Crystal, System, Theory, Remark, Result
the aqueous oxidation of the Si-P bond of SiH2(OH)-PH2 (a cluster model of phosphorus-doped silicon) by ClO⁻, "3 further explicit waters, etchant at 1 mol/L, multistep oxidation", ωB97M-V/SMD//B3LYP-D4, "this method missed its lab check; only the oxidant's O transfer was searched, and its Cl transfer may be much faster", "overall free-energy barrier ΔG‡ (25 °C, largest climb from the reactants or any earlier minimum) 47.9 kJ mol⁻¹; base-10 logarithm of the per-bond Eyring rate in s⁻¹ at 25 °C and an etchant concentration of 1 mol L⁻¹ 4.4; log_10 of the second-order transition-state theory rate constant per bond in M⁻¹ s⁻¹ (25 °C, dilute limit) 4.4"
Si-H oxidation in SiH(NH2)2-H by aqueous HO2⁻ (H-rich nitride or polysilazane cluster model), "3 more waters included explicitly, 1 mol dm⁻³ etchant, oxidation proceeds stepwise", PBE0-D3(BJ)/SMD//B3LYP-D4, "this method missed its lab check; probably overstates the barrier, as another protonated group would leave first", "overall free-energy barrier ΔG‡ (25 °C, largest climb from the reactants or any earlier minimum) 62.9 kJ mol⁻¹; base-10 logarithm of the per-bond Eyring rate in s⁻¹ at 25 °C and an etchant concentration of 1 mol L⁻¹ 1.8"
the aqueous cleavage of the Y-O bond of YCl2(H2O)-OY(OH)2(H2O) (a cluster model of Y2O3) by H3PO4, "3 further explicit waters, etchant at 1 mol/L, an alternative to the lowest path found, a path on which the metal first binds the new group", LC-ωPBE-D3(BJ)/SMD//B3LYP-D4, "this method missed its lab check; the metal has fewer neighbors than in many solids, so may react far more easily than its film; the metal may hold too few waters; ωB97M-V's barriers on metals are below measured ones; forms with a further bridge, which can be much lower, were left out", "overall free-energy barrier ΔG‡ (25 °C, largest climb from the reactants or any earlier minimum) 48.2 kJ mol⁻¹"
aqueous oxidation of the Si-Si bond of SiH2(NH2)-SiH3 (a cluster model of silicon-rich nitride) by peracetic acid, "3 more waters included explicitly, 1 mol dm⁻³ etchant, oxidation proceeds stepwise", PBE0-D3(BJ)/SMD//B3LYP-D4, "this method missed its lab check; probably overstates the barrier, as another protonated group would leave first", "overall free-energy barrier ΔG‡ (25 °C, largest climb from the reactants or any earlier minimum) 29.7 kJ mol⁻¹; base-10 logarithm of the per-bond Eyring rate in s⁻¹ at 25 °C and an etchant concentration of 1 mol L⁻¹ 7.6"
"aqueous oxidation of the Ge-Si bond of GeH2-Si on an edge of a ten-atom cage cut from silicon and capped with H, as on a (100) face, with Si elsewhere (a cluster model of SiGe) by H2O2", "3 more waters included explicitly, 1 mol dm⁻³ etchant, oxidation proceeds stepwise", LC-ωPBE-D3(BJ)/SMD//B3LYP-D4, this method missed its lab check; ωB97M-V's barriers for Ge and SiGe are far above those from measured etch rates, "overall free-energy barrier ΔG‡ (25 °C, largest climb from the reactants or any earlier minimum) 157.5 kJ mol⁻¹; base-10 logarithm of the per-bond Eyring rate in s⁻¹ at 25 °C and an etchant concentration of 1 mol L⁻¹ -14.8"
the aqueous cleavage of the Si-O bond of Si(OH)2-O in the ring Si(OH)2O(SiH2O) (a cluster model of strained SiO2) by H2PO4⁻, "3 further explicit waters, etchant at 1 mol/L, associative path", ωB97M-V/SMD//B3LYP-D4, this method missed its lab check, "overall free-energy barrier ΔG‡ (25 °C, largest climb from the reactants or any earlier minimum) 10.3 kJ mol⁻¹; base-10 logarithm of the per-bond Eyring rate in s⁻¹ at 25 °C and an etchant concentration of 1 mol L⁻¹ 11.0"
Si–H bond-breaking reaction of the model silicon cluster SiH(SiH3)(OH)-H with OH⁻ in water, "3 additional explicit water molecules, 1 M etchant, associative mechanism", ωB97M-V/SMD//B3LYP-D4, this method missed its lab check, "overall free-energy barrier ΔG‡ (25 °C, largest climb from the reactants or any earlier minimum) 51.5 kJ mol⁻¹; base-10 logarithm of the per-bond Eyring rate in s⁻¹ at 25 °C and an etchant concentration of 1 mol L⁻¹ 3.8; log_10 of the second-order transition-state theory rate constant per bond in M⁻¹ s⁻¹ (25 °C, dilute limit) 6.0"
Si-Ge bond breaking by F⁻(aq) in SiGe modeled as a Si(GeH3)(OH)2-GeH3 cluster, "1 extra explicit H2O, 1 M etchant, associative mechanism", PBE0-D3(BJ)/SMD//B3LYP-D4, this method missed its lab check; with so few waters the barrier may be far off; ωB97M-V's barriers for Ge and SiGe are far above those from measured etch rates, "overall free-energy barrier ΔG‡ (25 °C, largest climb from the reactants or any earlier minimum) 30.2 kJ mol⁻¹; base-10 logarithm of the per-bond Eyring rate in s⁻¹ at 25 °C and an etchant concentration of 1 mol L⁻¹ 7.5"
the aqueous cleavage of the Hf-O bond of Hf(OSiH3)2(OH)-OSiH3 (a cluster model of a silicate of Hf) by OH⁻, "3 further explicit waters, etchant at 1 mol/L, hydrolysis", ωB97M-V/SMD//B3LYP-D4, "this method missed its lab check; the metal has fewer neighbors than in many solids, so may react far more easily than its film; the metal may hold too few waters; ωB97M-V's barriers on metals are below measured ones; forms with a further bridge, which can be much lower, were left out", "overall free-energy barrier ΔG‡ (25 °C, largest climb from the reactants or any earlier minimum) 61.2 kJ mol⁻¹; base-10 logarithm of the per-bond Eyring rate in s⁻¹ at 25 °C and an etchant concentration of 1 mol L⁻¹ 2.1"
"Zn-O cleavage step in wet etching of In, Ga, Zn or Sn oxide (e.g. IGZO or ITO) with aqueous HBr (cluster model Zn(OH)(H2O)2-OZn(OH)(H2O)2)", "pathway with the new ligand coordinating to the metal first, 3 additional explicit waters, preformed etchant complex at 1 mol/L", ωB97M-V/SMD//B3LYP-D4, "this method missed its lab check; the metal has fewer neighbors than in many solids, so may react far more easily than its film; the metal may hold too few waters; ωB97M-V's barriers on metals are below measured ones; forms with a further bridge, which can be much lower, were left out", "overall free-energy barrier ΔG‡ (25 °C, largest climb from the reactants or any earlier minimum) 44.9 kJ mol⁻¹; log10 of the per-bond transition state theory rate in s⁻¹ at 25 °C with 1 M preformed etchant complex 4.9"
"attack of aqueous F⁻, accompanied by NH4⁺, on SiGe (modeled by the Si(GeH3)3-GeH3 cluster) with rupture of the Si–Ge bond", associative route in 1 M pre-associated etchant with 3 extra explicit solvent waters, r2SCAN-D4/SMD//B3LYP-D4, this method missed its lab check; ωB97M-V's barriers for Ge and SiGe are far above those from measured etch rates, "overall free-energy barrier ΔG‡ (25 °C, largest climb from the reactants or any earlier minimum) 115.2 kJ mol⁻¹; log10 of the per-bond transition state theory rate in s⁻¹ at 25 °C with 1 M preformed etchant complex -7.4"
the aqueous cleavage of the Si-B bond of SiH2(OH)-BH3⁻ (a cluster model of boron-doped silicon) by NH2O⁻, "3 further explicit waters, etchant at 1 mol/L, direct path with no adduct", DLPNO-CCSD(T)/CBS//B3LYP-D4 plus ωB97M-V/SMD solvation, this method missed its lab check; continuum solvation is poor at so high a charge, "overall free-energy barrier ΔG‡ (25 °C, largest climb from the reactants or any earlier minimum) 128.4 kJ mol⁻¹; base-10 logarithm of the per-bond Eyring rate in s⁻¹ at 25 °C and an etchant concentration of 1 mol L⁻¹ -9.7"
cleavage of the Sn–O bond by HF in water for the Sn(OH)3-OSn(OH)3 cluster model of SnO2, "6 additional explicit water molecules, 1 M etchant, pathway in which the metal first binds the incoming group", LC-ωPBE-D3(BJ)/SMD//B3LYP-D4, "this method missed its lab check; the vibrations don't confirm a saddle; the metal has fewer neighbors than in many solids, so may react far more easily than its film; the metal may hold too few waters; ωB97M-V's barriers on metals are below measured ones; forms with a further bridge, which can be much lower, were left out", "overall free-energy barrier ΔG‡ (25 °C, largest climb from the reactants or any earlier minimum) 55.1 kJ mol⁻¹; base-10 logarithm of the per-bond Eyring rate in s⁻¹ at 25 °C and an etchant concentration of 1 mol L⁻¹ 3.1"
the aqueous cleavage of the Mo-O bond of MoO2(OH)-OMoO2OH (a cluster model of MoO3) by HF2⁻ with NH4⁺, "3 further explicit waters, etchant at 1 mol/L, its parts already together, a path on which the metal first binds the new group", PBE0-D3(BJ)/SMD//B3LYP-D4, "this method missed its lab check; a lower path may exist; the metal has fewer neighbors than in many solids, so may react far more easily than its film; the metal may hold too few waters; ωB97M-V's barriers on metals are below measured ones; forms with a further bridge, which can be much lower, were left out", "overall free-energy barrier ΔG‡ (25 °C, largest climb from the reactants or any earlier minimum) 29.4 kJ mol⁻¹; log10 of the per-bond transition state theory rate in s⁻¹ at 25 °C with 1 M preformed etchant complex 7.6"
"the aqueous cleavage of the Sn-O bond of Sn(OH)3-OGa(OH)2(H2O) (a cluster model of an oxide of In, Ga, Zn or Sn, such as IGZO or ITO) by oxalic acid", "3 further explicit waters, etchant at 1 mol/L, a path on which the metal first binds the new group", LC-ωPBE-D3(BJ)/SMD//B3LYP-D4, "this method missed its lab check; rough, as its top isn't a saddle; the metal has fewer neighbors than in many solids, so may react far more easily than its film; the metal may hold too few waters; ωB97M-V's barriers on metals are below measured ones; forms with a further bridge, which can be much lower, were left out", "overall free-energy barrier ΔG‡ (25 °C, largest climb from the reactants or any earlier minimum) 55.3 kJ mol⁻¹; base-10 logarithm of the per-bond Eyring rate in s⁻¹ at 25 °C and an etchant concentration of 1 mol L⁻¹ 3.1"
oxidation by aqueous peracetic acid plus HF of the Si-Si back bond of SiF2-Si on an edge of an H-capped Si10 cluster ((100) model), "3 extra waters included explicitly, relative to the preassociated etchant at 1 M, multistep oxidation path", r2SCAN-D4/SMD//B3LYP-D4, this method missed its lab check, "overall free-energy barrier ΔG‡ (25 °C, largest climb from the reactants or any earlier minimum) 36.1 kJ mol⁻¹; log10 of the per-bond transition state theory rate in s⁻¹ at 25 °C with 1 M preformed etchant complex 6.5"